DFT results

| crystal | symmetry | system | theory | remark | result | measured |
|---|---|---|---|---|---|---|
| fcc Ti (001) surface | - | 6.2 Å film | PW91 | doubtful: it includes the strain energy of another functional's geometry | surface energy σ 1.61 J/m2 | Ti (phase not stated): mean surface energy 1.7 J/m² (high temperature, printed temperature unit doubtful) |
| Sc5AlN6 | P2/m | O substituting for N (site 3 of 4), 1 in 12 | r²SCAN+rVV10 | doubtful: it includes the strain energy of another functional's geometry | ΔE_sub -2.93 eV | - |
| SnIn3Au2 (11-20) surface | R3m | 9.3 Å film | PBEsol | doubtful | mean density of states in a window of roughly ±0.2 eV centred on E_F 0.468 states/eV per atom | - |
| NbTaMgO6 | P4_2nm | Ta(Nb) (q = 0) defect, 36-atom cell | r2SCAN | - | calculated max. energy gap near E_F 2.987 eV; calculated occupied-unoccupied gap 2.987 eV | - |